Computed values

r²SCAN run on W atom dissolved interstitially in amorphous TaC, relaxed from the largest voids, mean over sites (remark: a learned potential made the glass) finished: QTAIM charge of W at the equilibrium position = 0.95 e, VB(W), relaxed site = 14.5 Å3, on-site magnetic moment of tungsten in its relaxed configuration = 0.0 μB, dNN of W at its relaxed site = 2.08 Å
r²SCAN run on 2H-WS2 (P63/mmc), N on S's site, 2H polytype, at the measured lattice, charge -1, atom: W with 1 N at 2.03 Å and 5 S at 2.41 to 2.42 Å, 2.0 Å from the defect finished: ground-state Bader charge of W = 1.52 e, Bader charge difference Δq of W (defective minus pristine crystal) = 0.14 e
r²SCAN run on an extra W atom in amorphous Ti42Si8N50, relaxed from the largest voids, mean over sites (remark: a learned potential made the glass) finished: Bader charge of W at the saddle point of the lowest-barrier hop = 0.79 e, Bader volume of W at the saddle point of the lowest-barrier hop = 17.4 Å3, atomic magnetic moment of W at the saddle of the minimum-barrier hop = 0.1 μB, first-neighbor distance of W at the saddle of the hop with the lowest activation energy = 2.01 Å
r²SCAN on r²SCAN+rVV10 geometries run on hydroxylated α-Al2O3(0001) surface with 15.3 bridging OH groups per nm², W atom (in F5W; bonded to 5 F, and to O of the surface) of the adsorbed product of the step O-H* + WF6 → O-WF5* + HF, coverage 0.73 per nm² (remark: the product may have lower forms; less sure, as electrons probably drifted into a level that the hole pulls down) finished: atoms-in-molecules (AIM) charge on W with the core vacancy present and its charge counted = 3.15 e, core-hole-induced increase in the adsorbate's Bader electron count (overestimates CT) = 0.56
r²SCAN on r²SCAN+rVV10 geometries run on clean W(110), surface W atom (bonded to 10 W, and to N and F of the adsorbate; 0.1 Å above the adsorbate-free surface's top heavy atom; one of 2 alike) beside reacted NF3 (split into N (on W) and 3 × F (on W)), coverage 0.88 per nm² (remark: other products may be lower) finished: Bader charge on W in the ground state = 0.55 e, atoms-in-molecules (AIM) charge on W with the core vacancy present and its charge counted = 0.02 e, initial-state W 4f7/2 CLS range over like atoms (max − min) = 0.08 eV
r²SCAN run on W atom dissolved interstitially in amorphous W36Si14N50, relaxed from the largest voids, mean over sites (remark: a learned potential made the glass) finished: QTAIM charge of W at the equilibrium position = 1.73 e, VB(W), relaxed site = 13.4 Å3, on-site magnetic moment of tungsten in its relaxed configuration = 0.0 μB, dNN of W at its relaxed site = 1.97 Å
r²SCAN+rVV10 run on single W adatom on suspended single-layer 1H-MoS2 containing one S vacancy in its upper face, at 2% biaxial tension, where it lands from above finished: Bader charge of W = 0.59 e, Hirshfeld spin moment of W = 0.00 μB, M_tot = 0 μB, nearest-neighbor W–Mo distance = 2.44 Å, nearest-neighbor W–S distance = 2.49 Å
r²SCAN run on 2H-WSe2, P_Se-H_i pair, 2H polytype, at the measured lattice, charge 0, atom: W with 1 P at 2.38 Å and 5 Se at 2.52 to 2.54 Å, 2.4 Å from the defect finished: ground-state Bader charge of W = 1.06 e, Bader charge difference Δq of W (defective minus pristine crystal) = -0.02 e
r²SCAN+rVV10 run on single W adatom on free-standing pristine monolayer h-BN under 4% biaxial tensile strain, where it lands finished: Bader charge of W = 0.13 e, Hirshfeld spin moment of W = 5.43 μB, M_tot = 6 μB, nearest-neighbor W–N distance = 2.58 Å, nearest-neighbor W–B distance = 2.73 Å
r²SCAN on r²SCAN+rVV10 geometries run on a-InGaZnO4 functionalized with OH at 6.9 groups/nm², W atom (in F5W; bonded to 5 F, and to 2 O of the surface) of the adsorbed product of the step O-H* + WF6 → O-WF5* + HF, coverage 0.86 per nm² (remark: one small patch, and a learned potential made the glass; the surface is metastable, as it has a lower form; the product may have lower forms; less sure, as electrons probably drifted into a level that the hole pulls down) finished: atoms-in-molecules (AIM) charge on W with the core vacancy present and its charge counted = 3.11 e, core-hole-induced increase in the adsorbate's Bader electron count (overestimates CT) = 0.64
r²SCAN+rVV10 run on lone W atom on substrate-free pristine single-layer graphene, where it lands finished: Bader charge of W = 0.35 e, Hirshfeld spin moment of W = 5.07 μB, M_tot = 6 μB, nearest-neighbor W–C distance = 2.41 Å
r²SCAN run on bixbyite In2O3, W_In-O_i pair, charge +3, on the In site with 6 O at 2.13 to 2.23 Å, atom: W with 7 O at 1.87 to 2.06 Å, part of the defect finished: ground-state Bader charge of W = 3.01 e
r²SCAN on r²SCAN+rVV10 geometries run on clean AlN(10-10) surface, W atom (in F4W; bonded to 4 F, and to 2 N of the surface) of reacted WF6 (split into F4W (on Al and N) and 2 × F (on Al)), coverage 1.08 per nm² (remark: other products may be lower; less sure, as electrons probably drifted into a level that the hole pulls down) finished: atoms-in-molecules (AIM) charge on W with the core vacancy present and its charge counted = 2.61 e, core-hole-induced increase in the adsorbate's Bader electron count (overestimates CT) = 0.85
r²SCAN run on RuTi (Pm-3m, no. 221), vacancy-mediated migration of tungsten, on Ti's site, paired with a vacancy of Ti finished: net Bader charge of the W atom in the transition state = 0.67 e, W magnetic moment at the saddle point = 0.0 μB, defect relaxation volume in the saddle-point configuration = 0.6 Å3, nearest tungsten-ruthenium distance at the transition state = 2.39 Å
r²SCAN on r²SCAN+rVV10 geometries run on clean RuAl(110) surface, W atom (in F4W; bonded to 4 F, and to Ru of the surface) of reacted WF6 (split into F4W (on Al and Ru) and 2 × F (on Al and Ru)), coverage 1.00 per nm² (remark: other products may be lower) finished: Bader charge on W in the ground state = 2.25 e, atoms-in-molecules (AIM) charge on W with the core vacancy present and its charge counted = 1.85 e, core-hole-induced increase in the adsorbate's Bader electron count (overestimates CT) = 1.27
r²SCAN run on Ti2AlN (P63/mmc), W migration by the vacancy mechanism, on Al's site, paired with a vacancy of Al finished: net Bader charge of the W atom in the transition state = -2.17 e, W magnetic moment at the saddle point = 0.0 μB, defect relaxation volume in the saddle-point configuration = -0.8 Å3, nearest tungsten-aluminum distance at the transition state = 2.57 Å, nearest tungsten-titanium distance at the transition state = 2.57 Å